Calculated properties

Task: estimate the DFT (r2SCAN) result for Ba2RhZn4 (space group I4/mmm).
Answer: resistivity times mean free path along worst axis 29.9 ×10⁻¹⁶ Ω m²

Task: estimate the DFT (r2SCAN) result for orthorhombic Ca-Pt-Cu-Al compound CaPtCuAl5 (space group Imm2, no. 44).
Answer: resistivity times mean free path along worst axis 19.4 ×10⁻¹⁶ Ω m²

Task: estimate the DFT (r2SCAN) result for rhombohedral Mg-Ga-Al compound Mg12Ga6Al (space group R-3, no. 148).
Answer: resistivity times mean free path along worst axis 15.3 ×10⁻¹⁶ Ω m²

Q: What does DFT (r2SCAN) give for monoclinic sodium plutonium zirconium sulfide Na3Pu2ZrS6 (space group C2/m, no. 12)?
A: The resistivity times mean free path along worst axis is 337 ×10⁻¹⁶ Ω m² and the spin polarisation of current is 100 %.

Task: estimate the DFT (r2SCAN) result for tetragonal strontium silver aluminum silicide Sr2AgAl4Si3 (space group P-4m2, no. 115).
Answer: resistivity times mean free path along worst axis 118 ×10⁻¹⁶ Ω m²

Task: estimate the DFT (r2SCAN) result for hexagonal Sr-Ag-Ga compound SrAgGa (space group P-6m2, no. 187).
Answer: resistivity times mean free path along worst axis 12.8 ×10⁻¹⁶ Ω m²

Q: What does DFT (r2SCAN) give for orthorhombic palladium copper sulfide Pd6Cu5S (space group Immm, no. 71)?
A: The resistivity times mean free path along worst axis is 22.8 ×10⁻¹⁶ Ω m².

Q: What does DFT (r2SCAN) give for orthorhombic Sc-Zr-Ni-Al compound Sc2ZrNi3Al3 (space group Amm2, no. 38)?
A: The resistivity times mean free path along worst axis is 25.3 ×10⁻¹⁶ Ω m².

Task: estimate the DFT (r2SCAN) result for orthorhombic Zr-Al compound Zr5Al (space group Cmmm, no. 65).
Answer: resistivity times mean free path along worst axis 16.5 ×10⁻¹⁶ Ω m²

Q: What does DFT (r2SCAN) give for tetragonal strontium palladium zinc silicide Sr2PdZn4Si3 (space group P-4m2, no. 115)?
A: The resistivity times mean free path along worst axis is 36.2 ×10⁻¹⁶ Ω m².

Q: What does DFT (r2SCAN) give for hexagonal francium iridium oxide FrIrO3 (space group P6_3/mmc, no. 194)?
A: The resistivity times mean free path along worst axis is 839 ×10⁻¹⁶ Ω m².

Q: What does DFT (r2SCAN) give for tetragonal Ba-Pt-In-Sn compound BaPtIn2Sn (space group I4mm, no. 107)?
A: The resistivity times mean free path along worst axis is 19.0 ×10⁻¹⁶ Ω m².